First-principles data

Al3Ru2 (I4/mmm), vacancy-assisted bismuth migration, starting from Bi on Ru's site and a vacancy of Ru, whose lowest pair has Bi moved to Al's site
functional: r2SCAN meta-GGA
bismuth Bader net charge in the minimum-energy state: -0.60 e
magnetic moment of Bi in the lowest-energy state: 0 μB
defect relaxation volume in the ground state: 13.2 Å³
shortest Bi–Ru interatomic distance in the most stable configuration: 2.59 Å
shortest Bi–Al interatomic distance in the most stable configuration: 2.72 Å